r2SCAN ΔSCF on r2SCAN+rVV10 geometries predicts that a Cl atom (bonded to Si of the surface; Cl-surface Si 2.06 Å) of reacted Cl2 (split into 2 × Cl (on Si)) on Si0.5Ge0.5(100)-(2×1), with one Cl on each dimer atom (coverage 0.82 per nm²) (remark: not checked against measurements; one random arrangement of the alloy; other products may be lower) has a core-level Cl 2p3/2 binding-energy shift (relative to Cl bonded to Cl in gaseous Cl2) of -3.17 eV, an initial-state part of the Cl 2p3/2 shift (relative to Cl bonded to Cl in gaseous Cl2) of -0.53 eV and a final-state (screening) part of the Cl 2p3/2 shift (relative to Cl bonded to Cl in gaseous Cl2) of -2.64 eV.

r2SCAN gives an O atom (bonded to 3 In; 3.98 Å from the defect) at interstitial H (charge +1; as a hydroxyl; nearest metals Ga at 2.4 Å, In at 2.6 Å, In at 2.6 Å, In at 2.7 Å and In at 2.9 Å) in amorphous In-Ga mixed oxide with a molar In-to-Ga ratio of 1:1 (remark: not checked against measurements; a learned potential made the glass; without the cell's charged background, about 0.2 eV higher per unit of positive charge; with the core hole its sign may differ) an initial-state O 1s binding-energy shift (relative to its element's mean in the defect-free film) of -0.17 eV and an initial-state O 1s binding-energy shift (relative to the same atom without the defect) of 0.21 eV.

r2SCAN predicts that an As vacancy near the interface of Al2O3 on As-terminated GaAs(001) (3.6 Å into the GaAs from interface 1, the upper As-terminated (001) face of GaAs against Al2O3, at a site bonded to 4 Ga, Fermi level at the VBM of GaAs, against grey As) (remark: one site in one model; includes a wider rearrangement of the stack; the defect moves or rebonds away from this site; not checked against measurements) has a formation energy (charge +1) of 2.69 eV.

harmonic transition-state theory on rev-vdW-DF2 gives the decomposition of adsorbed SiHOC(CF3)(CHC(CF3)(O)) to adsorbed hfac and SiH on Ir(100) (hfac: hexafluoroacetylacetonate) (remark: this method missed its lab check on barriers) a log10 of the forward rate constant in s⁻¹ (200 °C) of 8.7, a log10 of the forward rate constant in s⁻¹ (300 °C) of 9.4, a log10 of the forward rate constant in s⁻¹ (400 °C) of 9.9 and a log10 of the backward rate constant in s⁻¹ (300 °C, per site at unit coverages) of 3.2.

G0W0@ωB97X-D3(BJ)//ωB97X-D3(BJ) gives gaseous VI (name: vanadium monoiodide) (remark: not checked against measurements) a binding energy of occupied level 7 (counted from the highest, with levels of like energy grouped) of 10.1 eV and a binding energy of occupied level 8 (counted from the highest, with levels of like energy grouped) of 19.6 eV.

ωB97M-V/C-PCM//B3LYP-D4 gives the aqueous Si(OH)3-OSi(OH)3 + H3PO4 reaction (Si–O cleavage, SiO2 cluster model) (associative pathway, 6 additional explicit waters, etchant concentration 1 mol/L) (remark: this method missed its lab check) a Gibbs energy of the reactant complex relative to the separated reactants (25 °C) of 3.4 kJ/mol, a Gibbs energy of the first transition state relative to the separated reactants (Si-O forms, 25 °C) of 63.3 kJ/mol, a Gibbs energy of the intermediate relative to the separated reactants (adduct, 25 °C) of 55.2 kJ/mol, a Gibbs energy of the second transition state relative to the separated reactants (Si-O breaks and H transfer, 25 °C) of 72.7 kJ/mol and a Gibbs energy of the product complex relative to the separated reactants (25 °C) of 26.4 kJ/mol.

PBEsol predicts that amorphous Ti48Si12C40 (melt-quenched) (remark: some light atoms bonded to each other; a learned potential made the glass) has a density of states at the Fermi level of 0.47 states/(eV atom).

DD-PBE0 on HSE06 geometries predicts that a Ge-on-Y substitution complexed with the O self-interstitial in cubic Y2O3 (charge 0, spin 1/2, on the Y site with 6 O at a mean 2.28 Å, about C1 symmetry, nucleus: O with 4 Y at 2.23 to 2.42 Å and 1 O at 2.53 Å, 2.53 Å from the atom with the most spin) (remark: this charge is never the stable one) has an isotropic ¹⁷O hyperfine coupling a of -17.7 MHz, an axial ¹⁷O hyperfine coupling b (A∥ = a + 2b) of -9.40 MHz, a quadrupole coupling eQVzz/h of ¹⁷O of -1.04 MHz and a net spin on the atom (in its Voronoi cell) of 0.051 electrons.